{"compound": "Pd8CuGa2", "space_group": "Immm", "method": "r²SCAN", "real permittivity ε′ at 633 nm": -8.3, "absorptive part ε_2 of the complex permittivity for 633 nm light": 20}
{"compound": "Y5Pt2In4", "space_group": "Pbam, #55", "method": "r²SCAN", "PDOS(E_F) of yttrium 4d orbitals per eV per atom of Y": 0.71, "PDOS(E_F) of platinum 5d orbitals per eV per atom of Pt": 0.13, "PDOS(E_F) of indium 5s orbitals per eV per atom of In": 0.028, "PDOS(E_F) of indium 5p orbitals per eV per atom of In": 0.34}